Simulation summary

r2SCAN+rVV10 run on Cs3Tl2Br7 (#139) finished: ε_2 at 0.5 eV excluding the intraband (Drude) term = 6.8, ε_2 at 0.75 eV excluding the intraband (Drude) term = 0.83, ε_2 at 1 eV excluding the intraband (Drude) term = 0.00, ε_2 at 1.25 eV excluding the intraband (Drude) term = 0.00, ε_2 at 1.5 eV excluding the intraband (Drude) term = 0.00, ε_2 at 2 eV excluding the intraband (Drude) term = 0.75
r2SCAN shifted to the HSE06 gap+SOC run on BaAgIrF6 (#149) finished: absorption threshold for vertical transitions at α = 1 μm⁻¹ = 4.02 eV, theoretical onset energy in excess of the band gap E_g = 0.63 eV, absorption threshold for vertical transitions at α = 10 μm⁻¹ = 8.33 eV, direct-transition absorption coefficient α(589 nm) = 0.00 per μm, ideal solar cell efficiency for a 0.5 μm thick absorber with direct absorption only = 0.2 %
r2SCAN+rVV10 run on Nb2Te3 (#12) finished: Drude plasma energy ħΩ_p = 1.69 eV, square root of the mean-square Fermi velocity = 2.60 ×10⁵ m/s, figure of merit ρ_0λ = 47.8 ×10⁻¹⁶ Ω m², ħω_p,min = 1.30 eV, ħω_p (max) = 2.04 eV, ρ_0λ along the best axis = 33.4 ×10⁻¹⁶ Ω m²
r²SCAN run on SrSc4Au5 (#123) finished: ε_1 at 633 nm = -3.0, Im(ε) at 633 nm = 7.0
r2SCAN+U run on MgCoF5 (#71) finished: shortest Co–F bond length = 1.85 Å, shortest Mg–F bond length = 1.90 Å
r2SCAN+rVV10 run on SrAu2Br8 (#97) finished: number of 5d electrons per gold atom in filled states = 9.2, normalized first moment of the occupied Au 5d projected density of states about the VBM = -3.80 eV, number of 4p electrons per bromine atom in filled states = 5.4, normalized first moment of the occupied Br 4p projected density of states about the VBM = -1.67 eV
r2SCAN+rVV10 run on ZnC6H2O4N2·2H2O (#2) finished: pressure derivative of the band gap = -95.4 meV/GPa, theoretical band-gap deformation potential dE_g/d ln V = 1.84 eV, theoretical a_V (lowest direct gap) = 0.99 eV, bulk modulus B = 19.3 GPa
r²SCAN run on Y3Ni7Cu2 (#166) finished: 4d-projected local density of states at the Fermi level per eV per yttrium atom = 0.45, 3d-projected local density of states at the Fermi level per eV per nickel atom = 0.65, 3d-projected local density of states at the Fermi level per eV per copper atom = 0.11